crystal; case; theory; remark; transition level above valence band of 4H-SiC (-1/-2) [eV]; transition level below conduction band of 4H-SiC (-1/-2) [eV]; transition level above valence band of amorphous SiO2 (-1/-2) [eV]; transition level below conduction band of amorphous SiO2 (-1/-2) [eV]; transition level above valence band of 4H-SiC (-1/-3) [eV]; transition level below conduction band of 4H-SiC (-1/-3) [eV]
silicon vacancy close to the interface between a SiO₂ overlayer and 4H-SiC(11-20); 4H-SiC side of interface 1, 0.7 Å deep, C_3O_1 site; HSE06; "one site in one model; one charge is only metastable; the defect moves or rebonds away from this site; includes a wider rearrangement of the stack; its rebonding leaves an atom further out short of a bond; this method missed its lab check"; 3.32; -0.19; 5.73; 1.75; 3.18; -0.05